DFT results

[r2SCAN] Ni3Y4Zn (Pmm2, orthorhombic): cell volume per atom = 20.8 Å^3/atom
[r²SCAN+rVV10] AsS4Sr6 (Cmcm, orthorhombic): cell volume per atom = 29.4 Å^3/atom
[r2SCAN] SrAu10Ge2 (Fmmm): cell volume per atom = 19.5 Å^3/atom
[r2SCAN] quaternary Heusler MnCoRhSn (F-43m): cell volume per atom = 14.4 Å^3/atom
[r2SCAN] FrH4K (P1, triclinic): cell volume per atom = 22.7 Å^3/atom
[r2SCAN] PdTi4S8 (R-3m): cell volume per atom = 19.3 Å^3/atom
[r2SCAN] Ir2MoIn (P4/mmm): cell volume per atom = 15.8 Å^3/atom
[r2SCAN] BaCuF5 (C2/m, monoclinic): cell volume per atom = 13.6 Å^3/atom
[r²SCAN+U+rVV10] MnI2·2H2O (C2/m, monoclinic): cell volume per atom = 17.4 Å^3/atom
[r²SCAN+rVV10] C8H4ClNO2 (Pna21): cell volume per atom = 10.6 Å^3/atom
[r2SCAN] As2Li2MgZn (P-4m2, tetragonal): cell volume per atom = 18.4 Å^3/atom
[r²SCAN+rVV10] CsI2 (C2/m, monoclinic): cell volume per atom = 55.0 Å^3/atom
[r²SCAN+rVV10] CsNaZrSe3 (Cmcm): cell volume per atom = 32.1 Å^3/atom
[r2SCAN] CrGeOS (Cm, monoclinic): cell volume per atom = 17.6 Å^3/atom
[r2SCAN] Ge2RhSr2 (C2/m, monoclinic): cell volume per atom = 24.8 Å^3/atom
[r2SCAN] Ba2Ga2Zn3 (C2/m, monoclinic): cell volume per atom = 26.6 Å^3/atom
[r2SCAN] Ge4Ir3MnY2 (P-4m2, tetragonal): cell volume per atom = 17.9 Å^3/atom
[r2SCAN] AlAuCSc2 (P4/mmm, tetragonal): cell volume per atom = 16.1 Å^3/atom
[r2SCAN] Li6STe2 (I4/mmm, tetragonal): cell volume per atom = 20.3 Å^3/atom
[r2SCAN] AlFe3Hf2 (P63/mmc, hexagonal): cell volume per atom = 14.8 Å^3/atom
[r2SCAN] F2O5Pa2Rb2 (I4/mmm, tetragonal): cell volume per atom = 19.5 Å^3/atom
[r²SCAN+rVV10] C15H10ClNO (P-1, triclinic): cell volume per atom = 10.0 Å^3/atom
[r²SCAN+rVV10] BrFSTl4 (P21/m, monoclinic): cell volume per atom = 28.0 Å^3/atom
[r2SCAN] AlSn3Zr2 (Amm2, orthorhombic): cell volume per atom = 21.8 Å^3/atom